Simulation summary

rev-vdW-DF2 on r2SCAN+rVV10 geometries run on lone potassium atom on a free-standing one-layer GaSe membrane with one missing Se atom in the top face (remark: the same calculation in r2SCAN+rVV10 missed its lab check; may not be converged) finished: saddle-point energy for permeation relative to the free atom = 1.14 eV, relative energy of the pass-through transition state (zero: adatom on pristine sheet) = 2.40 eV
DD-RSH-CAM run on alpha-quartz GeO2, Ge-site Sn (Sn_Ge) (remark: the carriers may be the host's own; a charge may not be stable; the host's gap may be too wide) finished: (+2/+1) charge transition level above the VBM = 0.93 eV, (+2/+1) charge transition level below the CBM = 7.74 eV